Computed values

compound	symmetry	case	method	remark	result
gaseous (benzene)(1,3-cyclohexadiene)ruthenium (Ru(C6H6)(chd))	-	C atom (bonded to H, 2 C and Ru; C-C 1.42 to 1.43 Å, C-Ru 2.13 Å; one of 2 alike), one molecule in free space	PBEsol ΔSCF on r²SCAN+rVV10 geometries	its lab check passed, but lacked some of these elements	core-level C 1s binding energy (from the vacuum level, calibrated to one measured line) 289.85 eV; core-level C 1s binding-energy shift (relative to C bonded to 4 H in gaseous CH4) -0.99 eV
organosilicate glass (SiCOH) with 25% of its bridges as Si-CH2-Si (Si32C16O48H32 model)	-	one NO molecule	transition-state theory on rev-vdW-DF2 on r²SCAN+rVV10 geometries	not checked against measurements; the glass is a bond-switching model; the search can miss sites where the gas takes an electron or reacts; uncertain by an order of magnitude or more; a real film may be far more permeable	log10 of the permeability in mol/(m s Pa) (dilute gas, 25 °C, median over 5 cells) -23.8; log10 of the permeability in mol/(m s Pa) (dilute gas, 200 °C, median over 5 cells) -20.6; log10 of the permeability in mol/(m s Pa) (dilute gas, 400 °C, median over 5 cells) -18.9
aqueous cleavage of the Si-F bond of SiF3-F by HO2⁻ (keeping its O-O bond)	-	microsolvated by 3 extra waters, 1 mol/L etchant, associative route	ωB97M-V/C-PCM//B3LYP-D4	this method missed its lab check; no saddle was found, so a constrained structure stands in for it	Gibbs energy of the first transition state relative to the separated reactants (Si-O forms, 25 °C) 24.0 kJ/mol
HfSiO4	I41/amd	interstitial H, charge 0, spin 1/2, about C2 symmetry, nucleus: Si with 4 O at 1.63 to 1.64 Å, 1.91 Å from the atom with the most spin, mean of 2 alike	r²SCAN on HSE06 geometries	this charge is never the stable one; the isotropic part lacks core polarization	isotropic ²⁹Si hyperfine coupling a 25.5 MHz; axial ²⁹Si hyperfine coupling b (A∥ = a + 2b) -1.47 MHz